Simulation summary

Cs$_{3}$RbNa$_{2}$Sb$_{2}$ (P3m1) | SG4 (remark: without LO-TO splitting) | ω$_{max}$(Γ) 143 1/cm
CdSb2 (I4122), +1.5% biaxial strain in the (110) plane | r2SCAN | volume per atom 33 Å^3/atom
ScAlN$_{2}$ (R3m), at 12 GPa | r2SCAN (remark: without LO-TO splitting) | ω$_{max}$(Γ) 766 1/cm
Y2LaCu (P4mm) | r2SCAN | formation energy 0.0 eV atom⁻¹
Ag3AsSe4 (P-43m) | PBEsol | ν$_{H}$ 0.415 | polycrystalline longitudinal elastic wave velocity v$_{l}$ 3.499 km/s | speed of sound (shear waves, polycrystal) 1.331 km/s | θ$_{D}$^el 153.2 K
YNbO$_{4}$ (F$\bar{4}$3m) | AM05 | ⟨ε$_{∞}$⟩ 2.343 | long-wavelength refractive index n$_{∞}$ averaged over polarisation directions 1.531 | birefringence Δn (n$_{e}$ − n$_{o}$) 0.000
Sc2InGaN4 (R3m) | PBEsol | volume per atom 11 Å^3/atom
Ag$_{2}$SiTeO$_{6}$ (R3) | LDA (remark: doubtful: it includes the strain energy of another functional's geometry) | formation energy -1.5 eV atom⁻¹
Mg$_{2}$Cu$_{3}$S$_{4}$Te (R3m), uniaxial strain ε = -3% along [0001] | r2SCAN | strain averaged over the two transverse directions 0.964 %
PdO$_{2}$F (C222$_{1}$) | PET-OMat-S (machine-learned potential) | K$_{0}$ 40 GPa
Cd$_{2}$TeSe (P$\bar{4}$m2) | LDA | m$_{h}$* (harmonic average over directions) 0.106 m_0 | G$_{VRH}$ 15.31 GPa | Hill Young's modulus E$_{H}$ 41.80 GPa | Γ-point frequency of the computational cell's topmost phonon branch 181.5 1/cm | ΔE$_{mix}$ vs. F$\bar{4}$3m CdTe and F$\bar{4}$3m CdSe 14.25 meV per atom | ν$_{H}$ 0.365
WSnMo2S8 (P-6m2) | rVV10 | elastic tensor component C$_{33}$ 53.71 GPa | elastic tensor component C$_{44}$ 2.50 GPa | ν$_{H}$ 0.326
V$_{7}$Cr (P$\bar{4}$m2) | HSE06 | calculated energy gap 0.0 eV
Nb$_{2}$VMn$_{3}$ (P4/mmm), biaxially strained by +3% in the (110) plane | MACE-MPA-0 (machine-learned potential) | volume per atom 14 Å^3/atom
Cs$_{2}$SrCaI$_{2}$Br$_{4}$ (I4/mmm) | MACE-MPA-0 (machine-learned potential) (remark: without LO-TO splitting) | ω$_{max}$(Γ) 192 1/cm
LaOH (R$\bar{3}$m) | RS-DDH | calculated energy gap 4.8 eV
TiRuRh$_{2}$ (P4/mmm) | PBEsol | formation energy -0.5 eV atom⁻¹
In$_{4}$AlP$_{4}$As (I$\bar{4}$m2) | PET-OMAD-S (machine-learned potential) | volume per atom 25 Å^3/atom
Ta$_{2}$SiGe$_{3}$ (P3m1) | r2SCAN | ρ$_{calc}$ 7.268 g/cm^3 | average nearest-neighbor distance 2.468 Å | lattice constant a 3.846 Å | lattice constant c 10.84 Å | average distance from the Ta site to its 4 nearest neighbors 2.533 Å
La3Al (Pm-3m) | WC | density of states within about 0.2 eV of the Fermi energy 1.274 states/eV per atom
Cu$_{2}$TlAlSe$_{2}$S$_{2}$ (P1) | evGW0@r2SCAN | calculated energy gap 0.5 eV
Zn$_{4}$Pt$_{2}$GaSi (P$\bar{6}$m2) | HSE06 | volume per atom 15 Å^3/atom
Ti2W (I4/mmm), -1.5% biaxial strain in the (001) plane | vdW-DF2 (remark: without LO-TO splitting) | ω$_{max}$(Γ) 253 1/cm
Cs$_{3}$NaW$_{2}$O$_{8}$ (P$\bar{3}$m1) | PBEsol | θ$_{D}$^el 180.2 K
Mn$_{2}$FeZn (P4/mmm) | vdW-DF-cx | formation energy 0.1 eV atom⁻¹
Cs$_{2}$AsF$_{5}$ (I4mm) | PET-MAD-S 1.6 (machine-learned potential) | volume per atom 22 Å^3/atom
SnGeSi$_{6}$ (P3m1) | r2SCAN | lattice constant a 3.945 Å | lattice constant c 13.10 Å | ρ$_{calc}$ 3.384 g/cm^3 | average nearest-neighbor distance 2.396 Å
LaRhF$_{6}$ (R$\bar{3}$) | PBEsol | lowest zone-center optical phonon frequency (negative if imaginary) 73.89 1/cm | ⟨ε$_{∞}$⟩ 2.690 | long-wavelength refractive index n$_{∞}$ averaged over polarisation directions 1.640
alpha-AgGaO$_{2}$, biaxially strained by -3% in the (0001) plane | r2SCAN | out-of-plane strain ε$_{⊥}$ for the (0001) orientation 1.076 %
BaMgCdGe$_{2}$ (F222) | HISS | volume per atom 25 Å^3/atom
P$_{4}$Te$_{3}$ (R$\bar{3}$m), at 1.5 GPa | r2SCAN+D3(BJ) | density of states within about 0.2 eV of the Fermi energy 0.170 states/eV per atom
In7Sb2 (P-31m) | PBEsol | formation energy 0.0 eV atom⁻¹